Calculated properties

- strontium metavanadate in C2/m: HSE06+BSE EB of the lowest-lying direct exciton 1.311 eV, photon energy of the first optically allowed exciton resonance 3.351 eV, BSE refractive index at 589 nm 2.339
- Ag1 As1 F6 Rb2 in Fm3̄m, on the lattice of Rb2NaAsF6: G0W0+BSE EB of the lowest-lying direct exciton 1.554 eV, photon energy of the first optically allowed exciton resonance 4.330 eV, BSE refractive index at 589 nm 1.804
- As2 F2 Hf1 O6 in P3̄m1: HSE06+BSE EB of the lowest-lying direct exciton 1.500 eV, photon energy of the first optically allowed exciton resonance 4.888 eV, BSE refractive index at 589 nm 1.732
- silicon dioxide in R32, at 20 GPa: HSE06+BSE EB of the lowest-lying direct exciton 1.035 eV, BSE refractive index at 589 nm 1.602; vs experimental value: SiO2 (cristobalite) at ambient pressure: refractive index = 1.487 (at 589 nm); SiO2 (α-quartz, P3121) at ambient pressure: exciton binding energy = 0.6 eV (single crystal, approximate, absorption edge minus first exciton peak)
- ScAlO3 in R-3: HSE06+BSE EB of the lowest-lying direct exciton 0.922 eV, photon energy of the first optically allowed exciton resonance 5.499 eV, BSE refractive index at 589 nm 2.018
- lutetium orthotantalate in C2/c, on the lattice of LaTaO4: HSE06+BSE (remark: doubtful) EB of the lowest-lying direct exciton 0.881 eV, photon energy of the first optically allowed exciton resonance 5.076 eV, BSE refractive index at 589 nm 2.149
- Ba2 Ga1 Nb1 O6 in Fm3̄m, +1.5% biaxial strain in the (111) plane: HSE06+BSE EB of the lowest-lying direct exciton 0.767 eV, BSE refractive index at 589 nm 2.283
- B1 Cl2 K1 O3 Zn2 in R32: HSE06+BSE EB of the lowest-lying direct exciton 1.173 eV, photon energy of the first optically allowed exciton resonance 4.836 eV, BSE refractive index at 589 nm 1.624
- C2 Mg1 O6 Sr1 in R3̄, +1% biaxial strain in the (0001) plane: HSE06+BSE EB of the lowest-lying direct exciton 3.096 eV, photon energy of the first optically allowed exciton resonance 6.404 eV, BSE refractive index at 589 nm 1.704
- ordered CaSi₁.₅Ge₀.₅O₅ in P1̄: HSE06+BSE EB of the lowest-lying direct exciton 0.887 eV, BSE refractive index at 589 nm 1.849
- Hf3 O8 Sr2 in C2/m, at 1.5 GPa: G0W0+BSE EB of the lowest-lying direct exciton 0.937 eV, photon energy of the first optically allowed exciton resonance 5.994 eV, BSE refractive index at 589 nm 1.935
- Al2 Ga1 O7 P1 in Cm: HSE06+BSE EB of the lowest-lying direct exciton 0.596 eV, photon energy of the first optically allowed exciton resonance 6.099 eV, BSE refractive index at 589 nm 1.747